DFT results

At the HSE level, interstitial O near the interface of GeO2 on Ge(001) (1.2 Å into the Ge from interface 1, bonded to 2 Ge at charge 0, bonded to 2 Ge at charge -2) (remark: one site in one model; one charge is only metastable; its rebonding leaves an atom further out short of a bond; not converged with the cell's size; its depth differs with its charge; this method missed its lab check) shows a (0/-2) charge transition level above the VBM of amorphous GeO2 of 4.60 eV and an E_C − E_t (0/-2, a-GeO2) of 0.59 eV.
At the r2SCAN on HSE06 geometries level, the complex formed by zinc replacing aluminum and carbon replacing aluminum in alpha-alumina in R-3c (charge +2, spin 1, about C1 symmetry, nucleus: Zn with 5 O at 1.92 to 2.12 Å, part of the defect, 1.96 Å from the atom with the most spin) (remark: the isotropic part lacks core polarization) shows an isotropic hyperfine coupling constant of ⁶⁷Zn of -11.9 MHz and a b(⁶⁷Zn) (hyperfine convention A∥ = a + 2b) of 3.29 MHz.
At the PBEsol ΔSCF on r2SCAN+rVV10 geometries level, an F atom (in F5W; bonded to W; accepting an H bond from O; one of 5 alike) of the adsorbed product of the step O-H* + WF6 → O-WF5* + HF on OH/H-terminated Si0.5Ge0.5(100) (OH on Si and H on Ge of each dimer, alternating sides along the row) (adsorbate coverage of 0.82 per nm²) (remark: its lab check passed, but had no case like this; one random arrangement of the alloy; the product may have lower forms; less sure, as electrons probably drifted into a level that the hole pulls down) shows a F 1s core ionization energy (relative to the vacuum level of the surface with no adsorbate, calibrated using one experimental peak) of 689.79 eV.
At the RPBE//rev-vdW-DF2 level, the loss of one H atom from adsorbed BH3 to the Mo(110) surface, leaving BH2* and H*, at an oxygen precoverage of 10.7 atoms per nm² (slab cell with a surface area of 1.12 nm²) (remark: the layer has a lower arrangement that the search missed; the layer rearranges into a higher form than its reference, and a lower one may exist) shows a ΔE_a,app (covered − clean), with gas-phase reference states of 0.61 eV.
At the RPBE on rescaled r2SCAN geometries level, cleavage through a sheet of Al on Si sites in the (001) plane of MoSi2 in I4/mmm (C11b structure, 2.44 Al per nm² or 1 per 4 primitive cells of the plane, neutral cell, cut between atomic planes 1.33 Å apart, with Si outermost on both sides) (remark: not checked against measurements) shows a change in work of separation per Al solute atom vs. the undoped crystal, without surface relaxation of -0.10 eV, a critical stress σ_c for rigid cleavage, estimated at the r²SCAN peak-stress opening of 30.5 GPa and a relative change in peak traction compared with the pure crystal, estimated at the r2SCAN peak opening of -5.1 %.
According to r2SCAN+rVV10, the band of the bend of OH bonded to two Hf (mixed with the antisymmetric Hf-O stretch of O bonded to two Hf; the 2nd highest in wavenumber of 4 such; 2 modes per cell) at the reacting site after the step O-H* + HfCl4 → O-HfCl3* + HCl on amorphous HfO2 surface carrying 6.7 × 10¹⁴ OH/cm² (1.2 nm² per periodic cell) (remark: such values missed their lab check in r2SCAN+rVV10; one small patch, and a learned potential made the glass; the product may have lower forms) has an intensity-weighted harmonic frequency ΣI_iω_i/ΣI_i of 820 cm-1 and a harmonic frequency of the deuterated isotopologue (D replacing H) of 619 cm-1.
At the optB88-vdW//rev-vdW-DF2 level, the loss of one H atom from adsorbed CH3OH to the Ru(10-15) surface, leaving CH3O* and H*, at an oxygen precoverage of 8.9 atoms per nm² (slab cell with a surface area of 1.35 nm²) (remark: the same calculation in rev-vdW-DF2 missed its lab check on clean surfaces' barriers; the layer rearranges into a higher form than its reference, and a lower one may exist; the search may have missed a lower arrangement of the layer; any barrier to entering the layer is left out) shows an E_TS relative to the gas-phase reactant of 0.25 eV.
At the r2SCAN molecular dynamics level, one impact of a neutral 25 eV Ar atom on single-layer WS2 (0° incidence, aimed 0.1 Å from the midpoint of the widest opening between the uppermost atoms, line of flight 1.73 Å from a top-layer S atom and 1.87 Å from a second top-layer S atom, T_slab = 0 K) (remark: not checked against measurements; one trajectory, not a mean) shows a substrate broken-bond count (final state) of 0.00.